{"formula": "InGaZnO₄ with an amorphous structure", "case": "Zn atom (bonded to 4 O at 1.89 to 2.22 Å), quenched structure 8, no defects", "xc": "r2SCAN meta-GGA", "remark": "such values missed their lab check; a learned potential made the glass", "⁶⁷Zn quadrupolar coupling constant C_Q [MHz]": 37.4, "electric field gradient asymmetry parameter": 0.50}
{"formula": "amorphous MoO₃ with 4.1 × 10¹⁴ OH/cm² (model of Mo native oxide)", "case": "reaction SiMe2(NMe2)2 → SiC6H18N2(H)* (in which the surface's O-H bond parts, with what it took from the surface in brackets; SiMe2(NMe2)2 = bis(dimethylamino)dimethylsilane), surface cell area 1.46 nm², p = 10 Pa", "xc": "transition-state theory on r2SCAN+rVV10", "remark": "this method missed its lab check on sticking probabilities; an electron probably moves on adsorption; no saddle was found; one patch of a glass that a learned potential made; the adsorbed molecule is an ion; the product can fall back, so it assumes a further step that takes 1 s", "log10(r_net / s⁻¹) per site at 150 °C, competing reactions neglected": 3.6, "log10(r_net / s⁻¹) per site at 250 °C, competing reactions neglected": 0.2, "log10(r_net / s⁻¹) per site at 350 °C, competing reactions neglected": -2.2, "log10(r_net / s⁻¹) per site at 450 °C, competing reactions neglected": -3.9}
{"formula": "monoclinic hafnium oxide", "sg": "P2₁/c", "case": "Ru interstitial (Ruᵢ), spin magnetic moments of 0 and 1 μB in charge states 0 and -1, respectively, metastable in charge state -1", "xc": "DD-r2SCAN", "remark": "one charge is never the lowest (negative U); from an extrapolated curve; such barriers missed their lab check, and real ones can be far lower", "classical barrier for electron capture at charge state 0 (configuration-coordinate diagram) [eV]": 0.00}
{"formula": "(111) surface of silicon with one H atop every top-layer Si atom", "case": "etch step Cl(g) → Cl (on the site's own Si), with the surface's Si-Si (the named bond) parted (the first reaction of Cl• near the Si-Si back bond of (*Si)2SiCl2; once the site has reacted with 1 HCl), 1.15 nm² slab cell", "xc": "r2SCAN+rVV10", "remark": "the path was followed in a higher electronic state; without the halogen atom's spin-orbit coupling", "ZPE correction to the reaction energy (separated reactants → product) [eV]": 0.02}